First-principles data

1. TaNbRu6 (space group P4/mmm), neutral Nb-on-Ta antisite, 32-atom cell: vdW-DF-cx near-Fermi-level density of states (DOS, window half-width ≈ 0.4 eV) 1.065 states/eV per atom
2. (010) Cu₃In₂O₆Sc surface (space group C2/m), 4.9 Å thick film: r2SCAN+D3(BJ)-ATM (remark: doubtful: it includes the strain energy of another functional's geometry) E_surf 1.3 J/m^2
3. CrTiHfN3 (space group Imm2), (010) surface, 4.3 Å film: HSE03 calculated electronic band gap 0.0 eV
4. FePdNi (space group Imm2), (010) surface, 8.8 Å film: LDA net magnetic moment μ 1.3 Bohr magnetons per atom
5. ordered In₀.₅Ga₀.₅Se, ultrathin sheet: TPSS ionisation energy 6.0 eV
6. LaAgO2 (space group R-3m), (11-20) surface, 3.8 Å film: PBE+D3(BJ) ionisation energy 4.6 eV
7. (010) HfO₄V surface (space group Cmmm), 9.9 Å thick film: r2SCAN mean nearest-neighbor separation 1.933 Å, extent of the slab's atomic coordinates along the surface normal 8.922 Å, minimum nearest-neighbour distance 1.825 Å
8. SrMgHfTiO6 (space group Pmmm): LAK (remark: doubtful: it includes the strain energy of another functional's geometry) excess enthalpy over a mechanical mixture of P4/mmm Sr₂HfTiO₆ and P4/mmm Mg₂HfTiO₆ 2.965 meV per atom
9. trigonal Te (space group P3₁21): HSE06 calculated minimum vertical band gap 0.602 eV [experimental value: band gap 0.33 eV (298 K)]
10. K4ZnAsP (space group R3m), Li substituting for Zn, 1 in 4: SevenNet-l3i5 (machine-learned potential) substitutional energy 1.0 eV
11. tetragonal WO3 (space group P4/ncc), Nb substituting for W, 1 in 8: PBEsol calculated widest DOS gap near the Fermi level EF 0.440 eV, calculated HOMO-LUMO energy gap ΔEHL 0.000 eV [experimental value: undoped WO3 (P21/c): band gap 2.7 eV]
12. LuSi2NbO8 (space group I-4m2): SevenNet-l3i5 (machine-learned potential) atomic volume 11 Å³ per atom
13. Co₃Zn₂ (space group P3m1): LDA (VWN) near-Fermi-level density of states (DOS, window half-width ≈ 0.4 eV) 0.907 states/eV per atom, spin polarization near EF -35.77 %, largest local spin magnetic moment μ_spin 1.513 μ_B
14. HfW (space group Cmmm), (100) surface, 11.7 Å film: PBEsol (remark: doubtful: it includes the strain energy of another functional's geometry) E_surf 2.5 J/m^2
15. As₄Cd₂SbTa (space group Pmm2), sulfur substituting for arsenic (S_As) (next to 2 Cd and 2 Sb), substituted fraction x = 1/16: PBEsol length of lattice vector a 4.219 Å, unit cell dimension b 8.616 Å, cell parameter along the c axis 5.971 Å, ΔV/V (per-atom volumes) -2.113 %
16. GeCSi10 (space group Cm): PET-OMat-S (machine-learned potential) atomic volume 19 Å³ per atom